Calculated properties

[r²SCAN ΔSCF on HSE06 geometries] Si(001)–SiO2 interface model 2, Si atom (bonded to 1 H at 1.46 Å and 3 O at 1.61 to 1.62 Å; 2.6 Å into the amorphous SiO2 from the interface) in a stack (remark: atoms' shifts narrowly missed their lab check; one small model of the interface; the frozen core made Si's shifts 12% too large in test molecules; includes this model's interface dipole): core-level Si 2p binding-energy shift (relative to the mean line inside the Si) = 3.18 eV
[r²SCAN ΔSCF] diamond cubic Si (Fd-3m), Sb on Si's site next to interstitial C, charge -1, atom: Si with 1 C at 1.77 Å, 2 Si at 2.30 Å and 1 Sb at 2.63 Å, 1.8 Å from the defect (remark: such values missed their lab check; one k-point can split like atoms by about 0.3 eV; the frozen core may make Si's shifts 10 to 20% too large): core-level Si 2p binding-energy shift (relative to the perfect crystal) = -0.23 eV, initial-state part of the Si 2p shift (relative to the perfect crystal) = -0.15 eV, final-state (screening) part of the Si 2p shift (relative to the perfect crystal) = -0.08 eV
[r²SCAN ΔSCF on HSE06 geometries] nitrogen-containing SiO2 on the ±(0001) surfaces of 4H-SiC, Si atom (bonded to 1 O at 1.65 Å and 3 C at 1.87 to 1.88 Å; 0.7 Å into the 4H-SiC from the interface at the Si face (0001) of 4H-SiC) in a stack (remark: atoms' shifts narrowly missed their lab check; one small model of the interface; the frozen core made Si's shifts 12% too large in test molecules): core-level Si 2p binding-energy shift (relative to the mean line inside the 4H-SiC) = 0.51 eV